AgAl5S8 (space group F-43m) / G0W0@r2SCAN / computed direct–fundamental quasiparticle gap difference (G₀W₀, electron–hole interaction neglected) 0.04 eV
tetragonal Ba₂ZnSi₂O₇ (space group #113) / G0W0@r2SCAN / computed direct–fundamental quasiparticle gap difference (G₀W₀, electron–hole interaction neglected) 0.36 eV
C20H4B2F10 (space group P-1) / G0W0@r2SCAN / computed direct–fundamental quasiparticle gap difference (G₀W₀, electron–hole interaction neglected) 0.00 eV
orthorhombic CaTi₂SnO₆ (space group #26) / G0W0@r2SCAN / computed direct–fundamental quasiparticle gap difference (G₀W₀, electron–hole interaction neglected) 0.14 eV
monoclinic SrAlSiN₃ (space group #4) / G0W0@r2SCAN / computed direct–fundamental quasiparticle gap difference (G₀W₀, electron–hole interaction neglected) 0.05 eV
orthorhombic MgAl₂GeN₄ (space group #31) / G0W0@r2SCAN / computed direct–fundamental quasiparticle gap difference (G₀W₀, electron–hole interaction neglected) 0.00 eV
monoclinic BaSr₄O₅ (space group #12) / G0W0@r2SCAN / computed direct–fundamental quasiparticle gap difference (G₀W₀, electron–hole interaction neglected) 0.05 eV
tetragonal MgBeTe₂ (space group #122) / G0W0@r2SCAN / computed direct–fundamental quasiparticle gap difference (G₀W₀, electron–hole interaction neglected) 0.00 eV
orthorhombic CsNdCdTe₃ (space group #63) / G0W0@r2SCAN (remark: 4f levels left out) / computed direct–fundamental quasiparticle gap difference (G₀W₀, electron–hole interaction neglected) 0.04 eV
orthorhombic AgZnInTe₃ (space group #21) / G0W0@r2SCAN / computed direct–fundamental quasiparticle gap difference (G₀W₀, electron–hole interaction neglected) 0.00 eV
tetragonal AgBSe₂ (space group #122) / G0W0@r2SCAN / computed direct–fundamental quasiparticle gap difference (G₀W₀, electron–hole interaction neglected) 0.00 eV
scheelite zirconium germanate / G0W0@r2SCAN / computed direct–fundamental quasiparticle gap difference (G₀W₀, electron–hole interaction neglected) 0.15 eV
orthorhombic La₂Te₂S (space group #62) / G0W0@r2SCAN / computed direct–fundamental quasiparticle gap difference (G₀W₀, electron–hole interaction neglected) 0.00 eV
tetragonal TaNbO₄ (space group #80) / G0W0@r2SCAN / computed direct–fundamental quasiparticle gap difference (G₀W₀, electron–hole interaction neglected) 0.24 eV
orthorhombic BaB₄S₇ (space group #31) / G0W0@r2SCAN / computed direct–fundamental quasiparticle gap difference (G₀W₀, electron–hole interaction neglected) 0.00 eV
tetragonal Ba₃Hf₂O₇ (space group #139) / G0W0@r2SCAN / computed direct–fundamental quasiparticle gap difference (G₀W₀, electron–hole interaction neglected) 0.10 eV